According to B3LYP-D4/C-PCM with 12 explicit outer waters, [Pd(C2H3O2)2(H2O)2](aq) (square planar, singlet, ligand bound by 2 carboxyl O; ligand, in any protonation state: acetate) has a mean bond length from Pd to the ligand's carboxyl O of 2.030 Å, a mean bond length from Pd to water of 2.038 Å, a number of hydrogen bonds donated to the outer waters of 2 and a number of hydrogen bonds accepted from the outer waters of 5.